First-principles data

Calculations on Er in place of Al at the 180° domain wall on (10-10) in wurtzite AlN (the zigzag inversion boundary IDB*, charge 0, one defect per 93 Å² of wall) with LDA on r2SCAN+rVV10 geometries (remark: not checked against measurements) yield a defect binding energy at the domain wall, where positive values favor binding of 0.050 eV and an abs(E_domain 1 − E_domain 2) of the defect of 0.000 eV. Calculations on Gd_Al at the 180° domain wall parallel to (11-20) in hexagonal wurtzite AlN (armchair-oriented inversion boundary, net defect charge 0 e, 107 Å² of interface per defect) with LDA on r2SCAN+rVV10 geometries (remark: not checked against measurements) yield a defect binding energy at the domain wall, where positive values favor binding of 0.030 eV and an abs(E_domain 1 − E_domain 2) of the defect of 0.000 eV. With LDA on r2SCAN+rVV10 geometries, we obtain for a vacancy of O at the 180° domain wall on (010) in polar orthorhombic (Pca21) HfO2 (with the tetragonal pattern reversed and the polar layers in register, which is locally Pbca, charge +2, defect at (0.25, 0.75, 0.25) of the non-polar parent's cell, 3-fold O site, one defect per 53 Å² of wall) (remark: not checked against measurements; uncorrected for its images' field, which can attract the wall) a defect binding energy at the domain wall, where positive values favor binding of -0.003 eV and an abs(E_domain 1 − E_domain 2) of the defect of 0.000 eV. Calculations on Mg in place of Ga at the 180° domain wall on (10-10) in wurtzite GaN (the zigzag inversion boundary IDB*, charge -1, one defect per 197 Å² of wall) with r2SCAN+rVV10 (remark: not checked against measurements; uncorrected for its images' field, which can attract the wall) yield a defect binding energy at the domain wall, where positive values favor binding of 0.101 eV and an abs(E_domain 1 − E_domain 2) of the defect of 0.000 eV. With r2SCAN on r2SCAN+rVV10 geometries, we obtain for La_Hf–V_O pair at the 180° (010) DW in polar o-phase HfO2 (Pca2_1) (opposite sign of tetragonal distortion in the two domains, no polar-layer offset, local Pbca structure, defect of charge +1 at fractional coordinates (0, 0, 0) and (-0.25, -0.25, 0.25) of the paraelectric parent, 3-coordinated oxygen site, wall area 53 Å² per defect) (remark: not checked against measurements; uncorrected for its images' field, which can attract the wall) a defect binding energy at the domain wall, where positive values favor binding of 0.034 eV and an abs(E_domain 1 − E_domain 2) of the defect of 0.001 eV. With r2SCAN+rVV10, we obtain for N in place of O at the head-to-tail 90° domain wall on (011) in polar orthorhombic (Pca21) HfO2 (a twin that exchanges b and c, by the operation (a,c,b), charge -1, defect at (0.25, 0.75, 0.25) of the non-polar parent's cell, O site 3-fold in one domain and 4-fold in the other, one defect per 74 Å² of wall) (remark: not checked against measurements; the periodic cell distorts the wall's potential step; the wall slides freely from some places; a deeper place may be missing; uncorrected for its images' field, which can attract the wall) a defect binding energy at the domain wall, where positive values favor binding of 0.066 eV. With r2SCAN on r2SCAN+rVV10 geometries, we obtain for a vacancy of O at the 180° domain wall on (11-20) in R3c LiNbO3 (Y-wall, charge state +2, defect site (0.625, 0.875, 0.25) in rhombohedral coordinates of the non-polar reference structure, 82 Å² wall area per defect) (remark: not checked against measurements; uncorrected for its images' field, which can attract the wall) a defect binding energy at the domain wall, where positive values favor binding of 0.189 eV and an abs(E_domain 1 − E_domain 2) of the defect of 0.024 eV. Calculations on substitutional Sr_Hf defect at the (010) 180° domain wall of Pca2_1 Hf0.5Zr0.5O2 (wall preserving the tetragonal pattern and polar-layer registry, alternating cation layers stacked along c, defect of charge -2 at (0, 0, 0) in the nonpolar parent cell, one per 53 Å² of wall) with r2SCAN on r2SCAN+rVV10 geometries (remark: not checked against measurements; the wall slides freely from some places; the wall is held partway through a step, so it depends on the defects' spacing; uncorrected for its images' field, which can attract the wall) yield a defect binding energy at the domain wall, where positive values favor binding of 0.166 eV. Calculations on Mg_Zn at the 180° domain wall parallel to (21-30) in hexagonal wurtzite ZnO (kinked IDB*, kink spacing 2½ cells, migrating by kink motion, charge state 0, one defect per 89 Å² of wall) with LDA on r2SCAN+rVV10 geometries (remark: not checked against measurements) yield a defect binding energy at the domain wall, where positive values favor binding of 0.013 eV and an abs(E_domain 1 − E_domain 2) of the defect of 0.001 eV. Calculations on a N vacancy at the 180° domain wall on (10-10) in wurtzite AlN (zigzag inversion domain boundary IDB*, -2% biaxial strain in the basal plane, charge state +1, one defect per 92 Å² of wall area) with PBEsol on r2SCAN+rVV10 geometries (remark: not checked against measurements; uncorrected for its images' field, which can attract the wall) yield a defect binding energy at the domain wall, where positive values favor binding of 0.244 eV and an abs(E_domain 1 − E_domain 2) of the defect of 0.000 eV. With LDA on r2SCAN+rVV10 geometries, we obtain for Sr in place of Hf at the 180° domain wall on (010) in polar orthorhombic (Pca21) HfO2 (with the tetragonal pattern reversed and the polar layers in register, which is locally Pbca, charge -2, defect at (0, 0, 0) of the non-polar parent's cell, one defect per 106 Å² of wall) (remark: not checked against measurements; uncorrected for its images' field, which can attract the wall) a defect binding energy at the domain wall, where positive values favor binding of 0.096 eV and an abs(E_domain 1 − E_domain 2) of the defect of 0.000 eV. With LDA on r2SCAN+rVV10 geometries, we obtain for Sc in place of Ga paired with a vacancy of N at the 180° domain wall on (10-10) in wurtzite GaN (the zigzag inversion boundary IDB*, charge +1, defect at (0.333, 0.667, 0) and (-0.333, 0.333, 0) of the non-polar parent's cell, one defect per 99 Å² of wall) (remark: not checked against measurements; uncorrected for its images' field, which can attract the wall) a defect binding energy at the domain wall, where positive values favor binding of 0.410 eV and an abs(E_domain 1 − E_domain 2) of the defect of 0.000 eV.